Calculated properties

compound; space group; system; functional; remark; result
ZnₓCd₁₋ₓSe (x = 0.3125)/Zn₀.₅Cd₀.₄₃₇₅Mg₀.₀₆₂₅Se interface, coherently strained to (001)-oriented ZnTe; -; -; HSE06 + spin-orbit coupling; -; "ΔEc (Zn₀.₅Cd₀.₄₃₇₅Mg₀.₀₆₂₅Se relative to Zn₀.₃₁₂₅Cd₀.₆₈₇₅Se) 0.191 eV; ΔEv (Zn₀.₃₁₂₅Cd₀.₆₈₇₅Se relative to Zn₀.₅Cd₀.₄₃₇₅Mg₀.₀₆₂₅Se) -0.00787 eV; computed energy gap of Zn₀.₃₁₂₅Cd₀.₆₈₇₅Se 1.48 eV; computed energy gap of Zn₀.₅Cd₀.₄₃₇₅Mg₀.₀₆₂₅Se 1.67 eV"
cubic CaS(100)/tetragonal Sr₂ZnN₂(001); -; -; r2SCAN+rVV10 with HSE06 band edges; -; "ΔEv (CaS relative to Sr₂ZnN₂) -0.385 eV; ΔEc (CaS relative to Sr₂ZnN₂) 1.39 eV"
cubic Zr₆Sn₂O; Fm3̄m; -; r2SCAN; the magnetic order is undecided; total magnetic moment per atom 0.10 μ_B/atom
PdHf3O8; Pnc2; -; r2SCAN; -; bulk modulus B 165 GPa
cubic BaF₂(110)/rock-salt LiI(110), lattice match 3; -; -; r2SCAN+rVV10; -; "work of separation 0.548 J/m²; closest atomic contact across the interface 1.82 Å; dipole-induced potential shift at the interface -1.54 eV"
cubic Na₂Se(111)/cubic SrCl₂(111); -; -; r2SCAN+rVV10; -; "work of separation 0.472 J/m²; closest atomic contact across the interface 3.23 Å; dipole-induced potential shift at the interface -0.982 eV"
hexagonal ZrTa₂GaC₂; P6₃/mmc; (202̄1) facet; r2SCAN; -; specific surface energy 2.21 J/m²
hexagonal MoTe₂(0001)/monoclinic V₂O₅(001); -; -; r2SCAN+rVV10 with HSE06 band edges; -; "ΔEv (MoTe₂ relative to V₂O₅) 2.15 eV; ΔEc (MoTe₂ relative to V₂O₅) 0.525 eV"
cubic SrTiO₃(100)/cubic CaO(100); -; -; r2SCAN+rVV10 with HSE06 band edges; -; "ΔEv (SrTiO₃ relative to CaO) 0.350 eV; ΔEc (SrTiO₃ relative to CaO) -1.63 eV"
SiO₂(101) (P4₁2₁2)/cubic HfO₂(111), lattice match 2; -; -; r2SCAN+rVV10; -; "work of separation 2.36 J/m²; closest atomic contact across the interface 1.60 Å; dipole-induced potential shift at the interface 0.552 eV"
hexagonal La(0001)/orthorhombic RbO(011); -; -; r2SCAN+rVV10; this method failed a lab check: work of separation; work of separation 0.403 J/m²
hexagonal Cd(101̄0)/cubic KTaO₃(110) interface; -; -; r2SCAN+rVV10 with HSE06 band edges; this method failed a lab check: a barrier's change between two metals on one substrate; "Schottky barrier height for electrons -0.229 eV; Schottky barrier height for holes 3.66 eV"
rhombohedral Bi₂Te₃(0001)/orthorhombic Ag₅SbS₄(110), lattice match 2; -; -; r2SCAN+rVV10; -; "work of separation 0.264 J/m²; closest atomic contact across the interface 2.96 Å; dipole-induced potential shift at the interface -0.215 eV"
cubic AgCl(100)/orthorhombic BaZnF₄(010); -; -; r2SCAN+rVV10; -; "work of separation 0.425 J/m²; closest atomic contact across the interface 2.44 Å; dipole-induced potential shift at the interface 0.451 eV"
P63mc AlN(10-10) on I-42d MgSiAs2(100); -; -; r2SCAN+rVV10; -; "work of separation 1.74 J/m²; closest atomic contact across the interface 1.81 Å; dipole-induced potential shift at the interface -0.381 eV"
cubic NaF(100)/wurtz-kesterite Ag₂ZnSiS₄(010); -; -; r2SCAN+rVV10; -; "work of separation 0.284 J/m²; closest atomic contact across the interface 2.00 Å; dipole-induced potential shift at the interface -1.31 eV"
Pnma P2O5(100) on I-42d CuAlTe2(110); -; -; r2SCAN+rVV10 with HSE06 band edges; -; "ΔEv (P₂O₅ relative to CuAlTe₂) -6.48 eV; ΔEc (P₂O₅ relative to CuAlTe₂) -0.987 eV"
orthorhombic LaCrO₃(100)/cubic GaAs(110); -; -; r2SCAN+rVV10; -; "work of separation 1.45 J/m²; closest atomic contact across the interface 1.95 Å; dipole-induced potential shift at the interface -1.61 eV"
orthorhombic LuB₃; Amm2; -; r2SCAN; -; formation enthalpy -0.59 eV/atom
L21 Co₂FeAl(110)/SiO₂(100) (P4₁2₁2) interface; -; -; r2SCAN+rVV10 with HSE06 band edges; this method failed a lab check: a barrier's change between two metals on one substrate; "Schottky barrier height for electrons 3.38 eV; Schottky barrier height for holes 4.18 eV"
InGaTeO6; P321; -; r2SCAN+rVV10; -; "density ρ 6.69 g/cm^3; energy relative to the most stable decomposition products -1 meV/atom; E_coh per atom 4.51 eV/atom"
Pd(001) on Sr-ended SrHfO3(101) (orthorhombic perovskite structure); -; -; r2SCAN+rVV10; this method failed a lab check: a work of adhesion's change between two substrates; "work of separation 1.30 J/m²; work of adhesion (capped at twice the metal surface energy) 1.30 J/m²; wetting angle 112 deg"
In0.625Al0.375P/ZnSe on GaAs(110); -; -; HSE06 + spin-orbit coupling; this method failed a lab check: barrier for electrons; ΔEc (ZnSe relative to In₀.₆₂₅Al₀.₃₇₅P) -0.137 eV
Rh3Al on amorphous Al2O3; -; -; r2SCAN; a learned potential made the glass; "workfunction of the detached gate metal 4.60 eV; unrelaxed Wad 1.60 J/m²"
hexagonal Sc₃InO; P6₃/mmc; -; r2SCAN; -; bulk modulus B 90 GPa
fcc Pt(110)/orthorhombic V₂MoO₈(010); -; -; r2SCAN+rVV10; -; "closest atomic contact across the interface 2.03 Å; dipole-induced potential shift at the interface -0.665 eV"
P63/mmc Co(0001) on P-6m2 WN(0001), fit 2; -; -; r2SCAN+rVV10; -; "work of separation 5.73 J/m²; closest atomic contact across the interface 2.35 Å; contact potential difference Φ(Co) − Φ(WN) -0.290 eV"
Hf3TaO; Pm-3m; -; r2SCAN; -; first-step mass gain due to Mg uptake 1.7 %
Fm-3m Au(110) on P42/mnm GeO2(110), fit 2; -; -; r2SCAN+rVV10; this method failed a lab check: work of separation; work of separation 1.06 J/m²
ZnₓMg₁₋ₓSe (x = 0.9375)/AlAs₁₋ₓPₓ (x = 0.75) interface, coherently strained to (110)-oriented GaAs₀.₄₃₇₅P₀.₅₆₂₅; -; -; HSE06 + spin-orbit coupling; this method failed a lab check: barrier for electrons; ΔEc (AlAs₀.₂₅P₀.₇₅ relative to Zn₀.₉₃₇₅Mg₀.₀₆₂₅Se) -0.156 eV
Fd-3m C(110) on F-43m ScNiBi(110); -; -; r2SCAN+rVV10; -; closest atomic contact across the interface 2.09 Å
body-centered tetragonal In(110)/orthorhombic ZnGeN₂(010); -; -; r2SCAN+rVV10; this method failed a lab check: work of separation; work of separation 1.43 J/m²